First-principles data

In₉Ho [No. 65]; DFT (r2SCAN); enthalpy of formation -0.17 eV/atom
Ag₃O [No. 162]; r2SCAN+rVV10; enthalpy of formation -0.14 eV/atom
ZnCsSbTe₃ [No. 63]; r2SCAN+rVV10; enthalpy of formation -0.62 eV/atom
TlGeClF₂ [No. 11]; DFT-PBE; enthalpy of formation -1.68 eV/atom
USr₂O₅ [No. 14]; DFT (r2SCAN); enthalpy of formation -3.40 eV/atom; vs measured: formation enthalpy -2632.9 kJ/mol (298 K, solution calorimetry)
CuAl2P5 [Pmn21]; DFT (r2SCAN); enthalpy of formation -0.38 eV/atom
AcCa₂SbO₆ [No. 7]; DFT (r2SCAN); enthalpy of formation -2.91 eV/atom
SeO₂ [No. 19]; DFT (r2SCAN); enthalpy of formation -0.68 eV/atom; vs measured: SeO2 (P42/mbc): formation enthalpy -225.35 kJ/mol (298 K)
GaCaSiH [No. 156]; r2SCAN+rVV10; enthalpy of formation -0.48 eV/atom
Li₂SeCl₆ [No. 162]; r2SCAN+rVV10; enthalpy of formation -1.22 eV/atom
TiGeTe₆ [No. 12]; r2SCAN+rVV10; enthalpy of formation -0.34 eV/atom
CuNb₆Ge [No. 200]; DFT (r2SCAN); enthalpy of formation -0.10 eV/atom
ZrTi3Sn2C2 [P3m1]; DFT (r2SCAN); enthalpy of formation -0.80 eV/atom
NaNbTe2 [P-6m2]; r2SCAN+rVV10; enthalpy of formation -0.73 eV/atom
SrHBr [No. 129]; DFT (r2SCAN); enthalpy of formation -1.61 eV/atom
CuSrN [No. 63]; r2SCAN+rVV10; enthalpy of formation -0.53 eV/atom
GaAuLi [No. 194]; DFT (r2SCAN); enthalpy of formation -0.49 eV/atom
ZnSrO₂ [No. 152]; DFT (r2SCAN); enthalpy of formation -2.30 eV/atom
δ-Al₃Pd₂; r2SCAN+rVV10; enthalpy of formation -0.79 eV/atom
K₂Si₂O₅ [No. 155]; DFT (r2SCAN); enthalpy of formation -2.73 eV/atom; vs measured: K2Si2O5 (phase not stated): formation enthalpy -574.7 kcal/mol (single crystal, 298 K)
HfK₂Cl₆ [No. 87]; r2SCAN+rVV10; enthalpy of formation -2.32 eV/atom; vs measured: HfK2Cl6 (Fm-3m): formation enthalpy -1957 kJ/mol (298 K)
MoAgLiO₄ [No. 74]; DFT (r2SCAN); enthalpy of formation -1.77 eV/atom
CsInCl4 [P42/nmc]; optB86b-vdW; enthalpy of formation -1.60 eV/atom
CuHfGeAs [No. 129]; r2SCAN+rVV10; enthalpy of formation -0.58 eV/atom